Compound  Space group  Theory  Remark  Mixing energy relative to Al₅As₄Sb and Al₅P₄Sb in the R3̄m structure [meV atom⁻¹]
Al₁₀As₃P₅Sb₂  #6  r²SCAN-L  doubtful: it includes the strain energy of another functional's geometry  8.494